DFT results

Task: estimate the r2SCAN+rVV10 result for the ligand transfer O* + SiF4 → O-SiF3* + F*, which hands F to a top Hf atom (originally bonded to 6 O) on bare monoclinic HfO2(-111) (1.31 nm² cell).
Answer: zero-point correction to the adsorption energy before reaction 0.05 eV and zero-point correction to the reaction energy (from the separated reactants to the product) 0.04 eV

Q: What does r2SCAN+rVV10 give for the ligand transfer Cl* + Hacnac → acnac* + HCl (acnac = 4-iminopent-2-en-2-olate), which hands acnac to a top Cu atom (originally bonded to 3 Cl) on CuCl(110) surface (periodic surface cell, 1.60 nm² in area) (remark: other bonds change too; the whole slab distorted, so it may not be the real surface)?
A: The zero-point correction to the adsorption energy before reaction is 0.03 eV.

Q: What does r2SCAN+rVV10 give for the ligand transfer F* + SiCl4 → Cl* + SiFCl3, which hands Cl to a top Ga atom (originally bonded to 5 F; already with 1 Cl in place of as many F) on fivefold-coordinated site on GaF₃(01-12) (periodic surface cell, 2.01 nm² in area)?
A: The zero-point correction to the adsorption energy before reaction is 0.02 eV.

Task: estimate the r2SCAN+rVV10 result for the etch step PF3(g) → F (on 1 Si) + PF2 (on 1 N and 1 Si) (PF3 breaking its P-F bond) on bare β-Si₃N₄(0001) slab (simulation box with 1.50 nm² in-plane area) (remark: the adsorbed state is a chemically bound adduct; the path starts from an adduct; the surface is metastable, as it has a lower form).
Answer: zero-point correction to the adsorption energy before reaction 0.08 eV

Task: estimate the r2SCAN+rVV10 result for the reaction N2H4 → NH2* + NH2* (dissociative adsorption) on Cu(110) surface, no adsorbates or surface termination groups (slab model with a 1.08 nm² lateral cell).
Answer: zero-point correction to the adsorption energy before reaction 0.09 eV and zero-point correction to the reaction energy (from the separated reactants to the product) -0.04 eV

Task: estimate the r2SCAN+rVV10 result for the etch step (*Ge)GeCl3 + H(g) → *Ge• + GeHCl3(g) (H• breaking the last Ge-Ge back bond) on Ge(111) with one H bonded to every outermost Ge atom (periodic surface cell, 1.25 nm² in area).
Answer: zero-point correction to the adsorption energy before reaction 0.03 eV

Task: estimate the r2SCAN+rVV10 result for the etch step (*C)3CH + Br(g) → (*C)3C• + HBr(g) (Br• taking H) on H-saturated diamond(111) surface with each top C bearing one H (periodic surface cell, 0.88 nm² in area) (remark: the gas has taken charge in one state, which semilocal DFT tends to put too low; without the halogen atom's spin-orbit coupling).
Answer: zero-point correction to the adsorption energy before reaction 0 eV

Q: What does r2SCAN+rVV10 give for the etch step (*NH)Si(CH3)3 + HCl(g) → *NH2 + SiCl(CH3)3(g) (HCl breaking the last Si-N back bond) on α-cristobalite SiO2(101) with 4.9 single silanols per nm² (1.63 nm² cell) (remark: a proton is already shared or passed in the adsorbed state)?
A: The zero-point correction to the adsorption energy before reaction is 0.18 eV.

Q: What does r2SCAN+rVV10 give for the reaction Zn(C2H5)2(g) → ZnC2H5* + C2H5* (dissociative adsorption; ZnC2H5 goes to the N atom and C2H5 to the Al atom) at two bonded surface atoms (bare Al and bare N) on clean AlN(11-20) surface (simulation box cross-sectional area: 1.07 nm2)?
A: The zero-point correction to the adsorption energy before reaction is 0.01 eV.

Task: estimate the r2SCAN+rVV10 result for the reaction O-H* + SiH2Cl2 → O-SiH2Cl* + HCl (first ligand exchange) on hydroxylated bixbyite In₂O₃(111) with 3.4 bridging OH nm⁻² (simulation box cross-sectional area: 1.78 nm2) (remark: includes a rearrangement of the surface).
Answer: zero-point correction to the adsorption energy before reaction 0.06 eV

Task: estimate the r2SCAN+rVV10 result for the reaction O-H* + Ti(OiPr)4 → O-Ti(OiPr)3* + iPrOH (first ligand exchange) on hydroxylated (010) surface of β-Ga₂O₃ with terminal and bridging OH densities of 5.8 and 5.8 nm⁻², respectively (slab model with a 1.37 nm² lateral cell).
Answer: zero-point correction to the adsorption energy before reaction -0.01 eV and zero-point correction to the reaction energy (from the separated reactants to the separated products) -0.01 eV

Q: What does r2SCAN+rVV10 give for the ligand transfer F* + BCl3 → Cl* + BFCl2, which hands Cl to a top Sc atom (originally bonded to 5 F; already with 1 Cl in place of as many F) on fivefold-coordinated site on ScF₃(100) (periodic surface cell, 1.62 nm² in area)?
A: The zero-point correction to the adsorption energy before reaction is 0.05 eV.